Simulation summary

monoclinic Cs2TlLuF6 (space group P21/c) by r²SCAN → atomic volume 21.8 Å³/atom
Fe2NiPd2Pt3 (space group Pmmm) by r²SCAN → formation energy per atom -0.23 eV per atom
irarsite (IrAsS) (space group P213), start: r²SCAN by GW (G₀W₀@r²SCAN) → calculated energy gap 2.16 eV
orthorhombic Y6CoInSi (space group Immm) by r²SCAN → D_calc 5.16 g cm⁻³, energy above the lowest-energy combination of other phases 8 meV per atom, atomisation energy per atom 4.49 eV per atom, D(EF) 0.54 per eV per atom
tetragonal BeCoO2 (space group I-42d) by r²SCAN+U → atomic volume 9.0 Å³/atom
cubic TiTc2Si (space group Fm-3m) by r²SCAN → bulk modulus B 245 GPa
calcite-type AlBO3 (space group R-3c) by HSE06 → calculated smallest direct gap 8.09 eV, D_calc 3.61 g cm⁻³
SnI2F2 (space group R3) by HSE06 → calculated smallest direct gap 1.42 eV
monoclinic CsMn3S4 (space group P2) by r²SCAN → formation energy per atom -1.10 eV per atom
double perovskite Ba2MgTeO6 by PBE → atomic volume 13.9 Å³/atom
trigonal BaPb2F6 (space group P3) by r²SCAN → ion-clamped dielectric constant (r²SCAN) 3.12
Li2VSiO5 (space group P4/nmm) by r²SCAN → modulus of elasticity in shear 67 GPa, Young's modulus of elasticity 169 GPa
orthorhombic Y2Pt3Al2 (space group Pbam) by r²SCAN → formation energy per atom -1.20 eV per atom
orthorhombic SrSbF5 (space group Pbcm) by r²SCAN → magnetization M 0.00 μB per atom
hexagonal V3O7 (trivanadium heptaoxide) (space group P63/m) by PBE+U (remark: the magnetic order is undecided) → maximum atomic magnetic moment μ_max 0.29 μB, magnetization 0.07 T, absolute DOS spin polarization at EF 100 %, energy of the lowest non-ferromagnetic order relative to the ferromagnetic state 1 meV per magnetic atom
rhombohedral Ni4MnO5 (space group R-3m) by HSE06 → calculated energy gap 3.82 eV
orthorhombic NaMgP (space group Pnma), gap: HSE06, wavelength: 400, thickness: 500 by r²SCAN → calculated EP at the smallest direct gap 7.40 eV
K2PoI6 (space group P42/m) by r²SCAN+rVV10 → D_calc 4.18 g cm⁻³, atomisation energy per atom 2.33 eV per atom
trigonal SrGa2H2 (space group P-3m1) by r²SCAN → D_calc 4.86 g cm⁻³, energy above the lowest-energy combination of other phases -77 meV per atom, atomisation energy per atom 2.94 eV per atom, D(EF) 0.03 per eV per atom
tetragonal CsMn2PSe (space group I4mm) by r²SCAN+rVV10 → maximum atomic magnetic moment μ_max 3.90 μB, magnetization 0.00 T, energy of the lowest non-ferromagnetic order relative to the ferromagnetic state -449 meV per magnetic atom
Mo2ClF5 (space group I41md) by r²SCAN+U → calculated smallest direct gap 3.75 eV
orthorhombic RbLi2YF6 (space group Pmc21) by r²SCAN → formation energy per atom -3.62 eV per atom
trigonal Ac2SeS2 (space group P-3m1) by r²SCAN+D4 → atomic volume 30.4 Å³/atom
LaPtGe3 (space group I4mm) by r²SCAN → atomic volume 20.3 Å³/atom